Simulation summary

| Formula | Functional | Result |
|---|---|---|
| gas-phase ligand-exchange reaction Nb(CH3)3Cl2 + Zn(C2H5)2 → Nb(C2H5)(CH3)2Cl2 + Zn(C2H5)(CH3) | ωB97X-D3(BJ) | Nb-C distance (new bond in the first product) 2.13 Å; Nb-C Mayer bond order (new bond in the first product) 1.08; Hirshfeld charge on the Nb in the first product 0.78 e; Zn-C distance (new bond in the second product) 1.94 Å; Zn-C Mayer bond order (new bond in the second product) 1.01; Hirshfeld charge on the Zn in the second product 0.48 e |
| gas-phase ligand-exchange reaction NbI5 + Al(C2H5)3 → Nb(C2H5)I4 + Al(C2H5)2I | ωB97X-D3(BJ) | Nb-C distance (new bond in the first product) 2.15 Å; Nb-C Mayer bond order (new bond in the first product) 1.09; Hirshfeld charge on the Nb in the first product 0.54 e; Al-I distance (new bond in the second product) 2.47 Å; Al-I Mayer bond order (new bond in the second product) 1.15; Hirshfeld charge on the Al in the second product 0.51 e |